Task: estimate the DFT-PBEsol result for orthorhombic Ti3Ta(1 0 0) in Imm2 (7.0 Å film).
Answer: density of electronic states g(E) within roughly 0.2 eV on either side of the Fermi level 1.502 states/eV per atom

Task: estimate the DFT-PBEsol result for monoclinic AgSbSe3(1 0 0) in C2/m (6.8 Å film).
Answer: density of electronic states g(E) within roughly 0.2 eV on either side of the Fermi level 0.381 states/eV per atom

Task: estimate the DFT (LDA) result for the (111) surface of Pd2Si in Fm-3m (13.1 Å film).
Answer: density of electronic states g(E) within roughly 0.2 eV on either side of the Fermi level 0.433 states/eV per atom

Q: What does HSE12s give for the (10-11) surface of Mg3Zr2 in R-3m (11.0 Å film)?
A: The density of electronic states g(E) within roughly 0.2 eV on either side of the Fermi level is 0.693 states/eV per atom.

Q: What does DFT-HSE06 give for the (100) surface of Ti5Sn in Cmmm (6.0 Å film)?
A: The density of electronic states g(E) within roughly 0.2 eV on either side of the Fermi level is 0.760 states/eV per atom.

Task: estimate the optB88-vdW result for a thin (100)-oriented layer of CaAgCuSi2 (about 8 Å thick, with Cd for the outermost Ag).
Answer: density of electronic states g(E) within roughly 0.2 eV on either side of the Fermi level 0.333 states/eV per atom

Task: estimate the DFT-PBEsol result for the (101) surface of Ti5In4Al in P4/mmm (8.7 Å film).
Answer: density of electronic states g(E) within roughly 0.2 eV on either side of the Fermi level 1.135 states/eV per atom

Task: estimate the DFT-PBEsol result for W4Mo3 in C2/m.
Answer: density of electronic states g(E) within roughly 0.2 eV on either side of the Fermi level 0.519 states/eV per atom

Task: estimate the DFT-PBEsol result for tetragonal Ni3Ge(1 0 0) in I4/mmm (3.6 Å film) (remark: doubtful).
Answer: density of electronic states g(E) within roughly 0.2 eV on either side of the Fermi level 1.184 states/eV per atom

Task: estimate the AM05 result for tetragonal YHfCu4 in P4/mmm.
Answer: density of electronic states g(E) within roughly 0.2 eV on either side of the Fermi level 0.434 states/eV per atom

Task: estimate the DFT-r2SCAN result for the (001) surface of BaPd8P2 in C2/m (15.0 Å film).
Answer: density of electronic states g(E) within roughly 0.2 eV on either side of the Fermi level 0.352 states/eV per atom

Q: What does BEEF-vdW give for cubic Mn8N in Fm-3m (remark: doubtful)?
A: The density of electronic states g(E) within roughly 0.2 eV on either side of the Fermi level is 0.808 states/eV per atom, the electron spin polarization in an energy window around E_F is -31.98 % and the maximum spin magnetic moment on a single atom is 2.351 Bohr magnetons.

Task: estimate the DFT (LDA) result for monoclinic Ca2PtAs2 in C2/m.
Answer: density of electronic states g(E) within roughly 0.2 eV on either side of the Fermi level 0.320 states/eV per atom

Q: What does DFT-r2SCAN give for a thin (010)-oriented layer of CuP4 (about 7 Å thick)?
A: The density of electronic states g(E) within roughly 0.2 eV on either side of the Fermi level is 0.314 states/eV per atom.

Q: What does DFT-PBEsol give for a thin (110)-oriented layer of TiPd2Sn (about 9 Å thick, with Pt for the outermost Pd)?
A: The density of electronic states g(E) within roughly 0.2 eV on either side of the Fermi level is 0.762 states/eV per atom.

Q: What does DFT-r2SCAN give for a (101) film of Sr2Ag (about 10 Å thick, with In for the outermost Sr) (remark: doubtful)?
A: The density of electronic states g(E) within roughly 0.2 eV on either side of the Fermi level is 0.777 states/eV per atom.